Computed values

[PBEsol on HSE06 geometries] HfO2 (Pca21), Sc on Hf's site next to interstitial H, charge -1, spin 1/2, about C1 symmetry, nucleus: Sc with 7 O at 2.11 to 2.31 Å and 1 H at 2.39 Å, part of the defect, 2.39 Å from the atom with the most spin (remark: this charge is never the stable one; the electron may be partly the host's own): spin density integrated over the atom's Voronoi cell = 0.006 electrons